DFT results

Ir4ZrHf3As4 [P-43m]; BEEF-vdW; ΔEf: -0.83 eV/atom
GaMo4Ge [P4/mmm]; DFT-LDA (remark: doubtful: it includes the strain energy of another functional's geometry); ΔEf: -0.08 eV/atom